{"compound": "1T-platinum diselenide", "space_group": "P-3m1, no. 164", "method": "MS2", "density of states within about 0.2 eV of the Fermi level [states/eV per atom]": 0.193}
{"compound": "Al7 Co1", "space_group": "P2/m, no. 10", "method": "PBEsol", "density of states within about 0.2 eV of the Fermi level [states/eV per atom]": 0.471}
{"compound": "Au1 Cu1 Sn2", "space_group": "Pnnm, no. 58", "system": "(001) slab, 4.3 Å thick", "method": "PBEsol", "density of states within about 0.2 eV of the Fermi level [states/eV per atom]": 0.559}
{"compound": "C49 hafnium digermanide", "method": "MS2", "density of states within about 0.2 eV of the Fermi level [states/eV per atom]": 0.259}
{"compound": "N3 Nb1 Ti1 Zr1", "space_group": "Imm2, no. 44", "system": "(010) slab, 8.8 Å thick", "method": "PBEsol", "density of states within about 0.2 eV of the Fermi level [states/eV per atom]": 0.385}
{"compound": "Hg2 Sr3", "space_group": "P4/mbm, no. 127", "system": "(100) slab, 4.6 Å thick", "method": "r2SCAN+SOC", "density of states within about 0.2 eV of the Fermi level [states/eV per atom]": 0.688}
{"compound": "hcp scandium", "system": "(10-10) slab, 17.2 Å thick", "method": "PBEsol", "density of states within about 0.2 eV of the Fermi level [states/eV per atom]": 2.027}
{"compound": "niobium monocarbide", "space_group": "P63/mmc, no. 194", "system": "(10-10) slab, 5.4 Å thick", "method": "r2SCAN", "density of states within about 0.2 eV of the Fermi level [states/eV per atom]": 0.409}